Calculated properties

Formula, System, Method, Mean length of its Si-Si bonds to the surface (before the kick) [Å]
"Si(111), with one CH3 on each top Si atom", "recoil ejection of Si from the surface, kick along the outward normal to the Si atom, which has 4 Si-Si bonds to the surface and lies 3.09 Å below the highest atom, 1.15 nm² cell at 0 K", r²SCAN, 2.36